DFT results

r2SCAN + Boltzmann transport with a constant mean free path gives Pt₂Si₂Y (I4/mmm, tetragonal) (r2SCAN structure) (remark: this method missed its lab check) an ordinary weak-field Hall coefficient at 295 K (negative if electron-like) (field along a) of 1.59 ×10⁻¹⁰ m³/C, an ordinary weak-field Hall coefficient at 295 K (negative if electron-like) (field along c) of -0.165 ×10⁻¹⁰ m³/C and an ordinary weak-field Hall coefficient at 295 K (negative if electron-like) (averaged over directions) of 1.01 ×10⁻¹⁰ m³/C.
HSE06 + Boltzmann transport with a constant mean free path gives CsGa7 (R-3m) (r2SCAN structure) (remark: the same calculation in r2SCAN missed its lab check; a component's sign depends on the scattering that is assumed; so anisotropic that a polycrystal's value can lie far from the mean) an ordinary weak-field Hall coefficient at 295 K (negative if electron-like) (field along a) of -75.9 ×10⁻¹⁰ m³/C, an ordinary weak-field Hall coefficient at 295 K (negative if electron-like) (field along c) of -19.1 ×10⁻¹⁰ m³/C and an ordinary weak-field Hall coefficient at 295 K (negative if electron-like) (averaged over directions) of -57.0 ×10⁻¹⁰ m³/C.
r2SCAN with spin–orbit coupling + Boltzmann transport with a constant mean free path predicts that MoSn₂ (P6₂22, hexagonal) (r2SCAN structure) (remark: the same calculation in r2SCAN missed its lab check; so anisotropic that a polycrystal's value can lie far from the mean) has an ordinary weak-field Hall coefficient at 295 K (negative if electron-like) (field along a) of 12.5 ×10⁻¹⁰ m³/C, an ordinary weak-field Hall coefficient at 295 K (negative if electron-like) (field along c) of -10.4 ×10⁻¹⁰ m³/C and an ordinary weak-field Hall coefficient at 295 K (negative if electron-like) (averaged over directions) of 4.88 ×10⁻¹⁰ m³/C.
HSE06 + Boltzmann transport with a constant mean free path gives Zr2SnC MAX phase (P63/mmc) (r2SCAN structure) (remark: the same calculation in r2SCAN missed its lab check; a component's sign depends on the scattering that is assumed) an ordinary weak-field Hall coefficient at 295 K (negative if electron-like) (field along a) of -1.90 ×10⁻¹⁰ m³/C, an ordinary weak-field Hall coefficient at 295 K (negative if electron-like) (field along c) of -1.47 ×10⁻¹⁰ m³/C and an ordinary weak-field Hall coefficient at 295 K (negative if electron-like) (averaged over directions) of -1.76 ×10⁻¹⁰ m³/C.